Calculated properties

DFT-PBEsol run on TaNb3BiAsP2 (Pm), 2 + 2 superlattice finished: mean bond length at the As site for 6-fold coordination = 2.598 angstrom, mean bond length at the Bi site for 6-fold coordination = 2.798 angstrom
DFT-PBE run on ordered AlAs0.5P0.5 (Pmmn, orthorhombic), m/n superlattice, m = 2, n = 2 finished: mean bond length at the As site for 6-fold coordination = 2.655 angstrom